[DFT (r2SCAN)] NiRu2Al3 (space group P-3m1) (remark: doubtful: it includes the strain energy of another functional's geometry): formation energy referenced to the Pm-3m phases of RuAl and NiAl = -74.01 meV/atom